Calculated properties

Q: What does r2SCAN+rVV10 give for K₂TlLaCl₆ (space group P2₁/c)?
A: The ΔH_f is -2.3 eV per atom.

Q: What does r2SCAN+rVV10 give for Na₃AlSb₂ (space group Ibam)?
A: The number of 3p electrons per aluminum atom in filled states is 2.0, the number of 5s electrons per antimony atom in filled states is 1.6, the DOS-weighted average of E − E_VBM over occupied Sb 5s states is -8.40 eV, the number of 5p electrons per antimony atom in filled states is 4.2 and the DOS-weighted average of E − E_VBM over occupied Sb 5p states is -1.51 eV.

Task: estimate the r2SCAN+rVV10 result for C₂H₃ClCuN (space group Pnma).
Answer: energy above the convex hull 254 meV/atom, cohesive energy of the solid 4.27 eV per atom and ρ 2.41 g/cm³

Q: What does r2SCAN meta-GGA give for Ti₃Rh₂IrGa₃ (space group P6̄2m)?
A: The dip position in the reflection spectrum is 480 nm and the dip reflectivity R_dip is 47 %.

Q: What does r2SCAN with spin–orbit coupling give for C₁₆H₁₇AlBrNS (space group P1̄)?
A: The valence-band spin splitting is 0.00 meV, the α (VB spin splitting) is 0.00 eV Å, the conduction-band spin splitting is 0.00 meV and the SOC-induced spin-splitting parameter α (conduction band) is 0.00 eV Å.

Task: estimate the r2SCAN meta-GGA result for CsTh2(PO4)3 (space group C2/c).
Answer: energy above the convex hull 0.0 meV/atom, cohesive energy of the solid 6.28 eV per atom, ρ 5.84 g/cm³ and formation enthalpy with spin-orbit coupling -3.128 eV per atom
When CsTh2(PO4)3 (monoclinic, Cc) is measured, the density is 6.014 g/cm³ (X-ray diffraction).

Q: What does r2SCAN+rVV10 give for PuIF (space group P4/nmm)?
A: The partial DOS of Pu 6d states at E_F per eV and Pu atom is 0.057, the partial DOS of Pu 5f states at E_F per eV and Pu atom is 2.02, the partial DOS of I 5p states at E_F per eV and I atom is 0.022 and the partial DOS of F 2p states at E_F per eV and F atom is 0.010.

Task: estimate the r2SCAN meta-GGA result for ZrCuAuAl (space group P6̄m2).
Answer: modulus of the aluminum nuclear quadrupole coupling e²Qq/h 9.24 MHz and highest Al NQR frequency 2.77 MHz

Q: What does r2SCAN+rVV10 give for the Mössbauer signal from 121Sb nuclei in Y₆ZnSb₂ (space group P6̄2m)?
A: The chemical isomer shift of antimony with respect to InSb is 1.79 mm/s, the eQV_zz(Sb) is 0.28 mm/s, the zz component of the Sb electric-field-gradient tensor in its principal axis system is -0.65 ×10²¹ V/m² and the electric field gradient asymmetry η at the antimony nucleus is 0.00.

Q: What does r2SCAN meta-GGA give for Y₈CN₃S₃ (space group R3̄m)?
A: The zz component of the C electric-field-gradient tensor in its principal axis system is 0.22 ×10²¹ V/m², the electric field gradient asymmetry η at the carbon nucleus is 0.00, the zz component of the N electric-field-gradient tensor in its principal axis system is -0.35 ×10²¹ V/m², the electric field gradient asymmetry η at the nitrogen nucleus is 0.61, the modulus of the nitrogen nuclear quadrupole coupling e²Qq/h is 0.171 MHz and the highest N NQR frequency is 0.155 MHz.

Task: estimate the r2SCAN meta-GGA result for LaRu₃B₂ (space group P6/mmm).
Answer: L* 72, CIELAB a* (+ red, − green) 8, colour coordinate b* 0.00 and CIELAB chroma C* 8

Task: estimate the r2SCAN meta-GGA result for BaYScO4 (space group Pnma).
Answer: number of 2p electrons per oxygen atom in filled states 5.1 and DOS-weighted average of E − E_VBM over occupied O 2p states -1.64 eV